Computed values

Compound  System  Theory  Remark  Result
4-layer stack of H-MoTe2 in AbA CaC AbA BaB stacking  stacking listed bottom to top, anions in uppercase  rev-vdW-DF2  not checked against measurements  lattice constant (fixed at the monolayer value) 3.523 Å; interlayer E$_{bind}$ (per interface) 23.20 meV/Å^2; electrostatic potential offset between vacuum plateaus (top minus bottom) -0.3 mV; perpendicular 2D polarization P$_{⊥}$ (positive from bottom to top) -0.003 pC/m
oxygen vacancy with incorporated fluorine near the interface of amorphous SiO$_{2}$ on amorphous InGaZnO$_{4}$, model 2  1.3 Å from interface 2 on the amorphous InGaZnO$_{4}$ side  HISS  one site in one model; not checked against measurements  F binding energy with E$_{F}$ at the conduction band edge of a-InGaZnO$_{4}$ (free-atom reference, positive = bound) 5.32 eV